Simulation summary

La2AgGaTe5 (Cmc21) by r2SCAN+rVV10 => distance to the next valence band 0.03 eV
BaCdOSe (P63mc) by r2SCAN+rVV10 => distance to the next valence band 0.00 eV
CuIrS2 (P2/m) by r2SCAN => distance to the next valence band 0.48 eV
RbYGeSe3 (P21/m) by r2SCAN+rVV10 => distance to the next valence band 0.43 eV
ScInSnCl6 (P312) by r2SCAN+rVV10 => distance to the next valence band 0.85 eV
KLaIn2Br6 (R3) by r2SCAN+rVV10 => distance to the next valence band 0.20 eV
SrTmSi4N7 (P63mc) by r2SCAN => distance to the next valence band 0.33 eV
K3PO3S (R3c) by r2SCAN => distance to the next valence band 0.00 eV